{"formula": "bare TiN(100)", "case": "surface Ti atom (bonded to 5 N, and to O of the adsorbate; 0.1 Å below the adsorbate-free surface's top heavy atom; one of 2 alike) beside intact adsorbed RuCpEt(CO)2, coverage 0.86 per nm²", "xc": "r²SCAN on r²SCAN+rVV10 geometries", "ground-state q_Bader(Ti) [e]": 1.90, "Bader charge on Ti in the core-hole state, including the charge of the hole [e]": 1.52}
{"formula": "monoclinic HfO2(010) sandwiched between TiN(001) electrodes with an excess of 7.5 O atoms/nm²", "case": "Ti atom (bonded to 3 O at 1.85 to 2.17 Å, 3 N at 2.05 to 2.63 Å and 1 F at 2.47 Å; bonded to the added F; 0.9 Å outside the electrode's outer plane) at interstitial F (0.6 Å outside the electrode's outer plane) in a stack", "xc": "r²SCAN", "remark": "one small model of the interface; includes a wider rearrangement of the stack; atoms move off their sites", "q_Bader(Ti) in the ground state [e]": 2.20}
{"formula": "hydroxylated anatase TiO2(001), with 4.7 terminal OH per nm²", "case": "surface Ti atom (bonded to 4 O, and to 2 O of the adsorbate; 1.4 Å below the adsorbate-free surface's top heavy atom) beside the adsorbed product of the step OH* + H2O2 → OOH* + H2O, coverage 0.78 per nm²", "xc": "r²SCAN on r²SCAN+rVV10 geometries", "remark": "the real surface's full reconstruction is left out; the product may have lower forms", "ground-state q_Bader(Ti) [e]": 2.25, "Bader charge on Ti in the core-hole state, including the charge of the hole [e]": 2.04}
{"formula": "Nb2N", "sg": "P-31m, trigonal", "case": "vacancy-mediated Ti diffusion, substituting for Nb, as a complex with a vacant Nb site", "xc": "r²SCAN", "QTAIM (Bader) net atomic charge of Ti at the saddle point [e]": 1.27, "Ti magnetic moment at the saddle point [μB]": 0, "saddle-point relaxation volume [Å3]": -3.5, "d_min(Ti-N) at the TS [Å]": 2.08, "d_min(Ti-Nb) at the TS [Å]": 2.67}